DFT results

monoclinic Pr2(HPO3)3·H2O [No. 14], nitrogen incorporated on the oxygen sublattice (N_O), defect on 4e at 0.34, 0.12, 0.8, at the chemical potentials of the phases the host would decompose to by r2SCAN with HSE06 band edges → formation energy with Fermi level at valence band top (charge +1) 1.13 eV, formation energy with Fermi level at valence band top (charge 0) 3.33 eV, formation energy with Fermi level at valence band top (charge -1) 6.65 eV
Ca2Mg(PO4)2·2H2O [P-1], O vacancy, site 2i at 0.07 0.95 0.28 by r2SCAN with HSE06 band edges (remark: further charges may be stable) → transition level above valence band (+2/0) 2.69 eV, transition level below conduction band (+2/0) 4.78 eV
cubic CaF6Mn (100) surface [No. 225], outermost layer F, subsurface CaMnF4 by r2SCAN+U → moment within spheres of topmost atoms (Mn) 2.42 μB
monoclinic Ag2N4O8Pd (010) surface [No. 14], outermost layer Ag, subsurface O (out of NO2), O, NO (out of NO2), N, O and Pd, from the bulk band edges by hybrid DFT (HSE06) → ionization potential 5.90 eV